According to GGA-PBEsol, L1₂-ordered AgPt3 has an E_f of 0.0 eV atom⁻¹.